Computed values

PdCoSi2 [P4/mmm, no. 123] | PBE | D(E) averaged from about 0.2 eV below to about 0.2 eV above EF 0.705 states/eV per atom | ⟨vF⟩ 4.098 10⁵ m/s
CdSn5O6 [Pmm2, no. 25], -1.5% biaxial strain parallel to (001) | LDA (remark: doubtful) | D(E) averaged from about 0.4 eV below to about 0.4 eV above EF 0.129 states/eV per atom
Nb4S5Se3 [P3m1, no. 156], biaxially strained by +3% in the (0001) plane, cell otherwise fixed | PBE+D3(BJ) | elastic strain energy 22.81 meV/atom | average in-plane normal stress (+ tensile, − compressive) 6.021 GPa
TiTaNb5N7 [Cm, no. 8] | PBE | formation energy per atom -1.29 eV/atom